Calculated properties

| Crystal | Symmetry | Method | Result |
|---|---|---|---|
| Mn2P2S3Se3 | R3, #146 | rev-vdW-DF2 | volume 21.4 Å³/atom |
| Ti3MoN2 | C2 | GGA-PBE | density of states within about 0.4 eV of the Fermi level 0.679 states/eV per atom |